First-principles data

We ran r²SCAN on AuSr3Ba [Pm-3m] and found that its density of states at the Fermi level with spin-orbit coupling is 0.91 per eV per atom.

When SnFe4V [F-43m] is calculated with r²SCAN, the density of states at the Fermi level with spin-orbit coupling is 0.52 per eV per atom.

We ran r²SCAN on Zn2AuIr [I4/mmm] and found that its density of states at the Fermi level with spin-orbit coupling is 0.26 per eV per atom.

We ran r2SCAN+rVV10 on SnAgLa2Se5 [Cmc21] and found that its density of states at the Fermi level with spin-orbit coupling is 0.34 per eV per atom.

We ran r²SCAN on Y4Au5Zn3 [Pm] and found that its density of states at the Fermi level with spin-orbit coupling is 0.53 per eV per atom.

We ran r²SCAN on ZnOsTh2 [P21/m] and found that its density of states at the Fermi level with spin-orbit coupling is 0.69 per eV per atom.

When SnPd3Sr2As4 [P-4m2] is calculated with r²SCAN, the density of states at the Fermi level with spin-orbit coupling is 0.35 per eV per atom.

When LaSb2 [P21/c] is calculated with r2SCAN+rVV10, the density of states at the Fermi level with spin-orbit coupling is 0.03 per eV per atom.

When InIr2La5 [I4/mcm] is calculated with r²SCAN, the density of states at the Fermi level with spin-orbit coupling is 0.97 per eV per atom.

When BiIn2Ti5 [I4/mmm] is calculated with r²SCAN, the density of states at the Fermi level with spin-orbit coupling is 0.64 per eV per atom.

When Bi3In3Sr2 [Pmmm] is calculated with r2SCAN+rVV10, the density of states at the Fermi level with spin-orbit coupling is 0.38 per eV per atom.

We ran r²SCAN on Au2PtCa4 [R-3m] and found that its density of states at the Fermi level with spin-orbit coupling is 0.57 per eV per atom.

We ran r²SCAN on Sn2Pd8Hf [C2/m] and found that its density of states at the Fermi level with spin-orbit coupling is 0.45 per eV per atom.

When NiIrSn2 [Pmma] is calculated with r²SCAN, the density of states at the Fermi level with spin-orbit coupling is 0.51 per eV per atom.

We ran r2SCAN+rVV10 on BiY3As [Pnma] and found that its density of states at the Fermi level with spin-orbit coupling is 0.65 per eV per atom.

We ran r²SCAN on SnSc3Li3Ge2 [P-62m] and found that its density of states at the Fermi level with spin-orbit coupling is 0.12 per eV per atom.